austenite (Fe) by AM05 (remark: not the ground state) -> density of electronic states g(E) within roughly 0.2 eV on either side of the Fermi level 1.778 states/eV per atom, average electron speed at the Fermi level 3.531 10⁵ m/s, spin polarization P close to the Fermi level -6.94 %, largest local magnetic moment (spin contribution) 0.485 μB; vs measured: ordered moment 0.7 μB (fcc, for Fe, metastable fcc phase)
CuTe, sheet by GGA-PBEsol (remark: doubtful) -> density of electronic states g(E) within roughly 0.2 eV on either side of the Fermi level 0.304 states/eV per atom
CoNiAu2Sn4 in C2/m by r2SCAN meta-GGA -> density of electronic states g(E) within roughly 0.2 eV on either side of the Fermi level 0.479 states/eV per atom
NiCoAl in F-43m, -1.5% isotropic strain within the (001) plane by GGA-PBEsol -> density of electronic states g(E) within roughly 0.2 eV on either side of the Fermi level 1.562 states/eV per atom, average electron speed at the Fermi level 1.641 10⁵ m/s, spin polarization P close to the Fermi level -65.65 %, largest local magnetic moment (spin contribution) 0.698 μB
L10 NiFe, uniaxial [001] strain of -0.8% by GGA-PBEsol -> density of electronic states g(E) within roughly 0.2 eV on either side of the Fermi level 0.635 states/eV per atom, average electron speed at the Fermi level 4.558 10⁵ m/s, spin polarization P close to the Fermi level -33.29 %, largest local magnetic moment (spin contribution) 2.537 μB, strain energy Es 0.472 meV atom⁻¹, σ_uniaxial (tensile > 0) -1.746 GPa; vs measured: unstrained Fe0.5Ni0.5 (alloy, Fm-3m): ordered moment 2.6 μB (for Fe, neutron diffraction and magnetometry)
Fe2Pt3Ni3 in P-4m2, -3% isotropic strain within the (001) plane by LDA (VWN) -> density of electronic states g(E) within roughly 0.2 eV on either side of the Fermi level 0.990 states/eV per atom, spin polarization P close to the Fermi level -49.73 %, largest local magnetic moment (spin contribution) 2.900 μB
RuSi2 in Fm-3m, at the lattice parameters of CoSi2 by GGA-PBEsol -> density of electronic states g(E) within roughly 0.2 eV on either side of the Fermi level 0.588 states/eV per atom, average electron speed at the Fermi level 6.464 10⁵ m/s, elastic tensor component C11 346.2 GPa, elastic tensor component C12 385.1 GPa, elastic tensor component C44 -37.23 GPa
face-centered cubic Ti by GGA-PBE -> density of electronic states g(E) within roughly 0.2 eV on either side of the Fermi level 1.722 states/eV per atom, average electron speed at the Fermi level 3.374 10⁵ m/s, modulus of rigidity (Hill average) 31.80 GPa, E_Hill 86.88 GPa, elastic tensor component C11 125.4 GPa, elastic tensor component C12 99.65 GPa; vs measured: Ti (P63/mmc): shear modulus 43.8 GPa (293 K); Ti (hcp, P63/mmc): Young's modulus 117 GPa
fluorite-type PtSn2 by GGA-PBE -> density of electronic states g(E) within roughly 0.2 eV on either side of the Fermi level 0.373 states/eV per atom, average electron speed at the Fermi level 8.687 10⁵ m/s
TaWN2 in P-6m2 by TPSS -> density of electronic states g(E) within roughly 0.2 eV on either side of the Fermi level 0.417 states/eV per atom, average electron speed at the Fermi level 5.550 10⁵ m/s
MoAlB MAB phase in Cmcm by SCAN -> density of electronic states g(E) within roughly 0.2 eV on either side of the Fermi level 0.211 states/eV per atom
cubic perovskite BaMoO3 in Pm-3m by PW91 -> density of electronic states g(E) within roughly 0.2 eV on either side of the Fermi level 0.400 states/eV per atom
Ga2Al2N3Sb in Pm by GGA-PBEsol -> density of electronic states g(E) within roughly 0.2 eV on either side of the Fermi level 0.161 states/eV per atom
Ag2Nb2O3Se3 in R3, P = 4 GPa by r2SCAN meta-GGA -> density of electronic states g(E) within roughly 0.2 eV on either side of the Fermi level 0.362 states/eV per atom
MnVAs2 in P-3m1 by DFT-LDA -> density of electronic states g(E) within roughly 0.2 eV on either side of the Fermi level 0.840 states/eV per atom, average electron speed at the Fermi level 2.515 10⁵ m/s, spin polarization P close to the Fermi level -20.07 %, largest local magnetic moment (spin contribution) 2.187 μB
PtPdSi2 in Pmc21, uniaxial [001] strain of -1% by r2SCAN meta-GGA -> density of electronic states g(E) within roughly 0.2 eV on either side of the Fermi level 0.232 states/eV per atom, strain energy Es 1.011 meV atom⁻¹, σ_uniaxial (tensile > 0) -2.191 GPa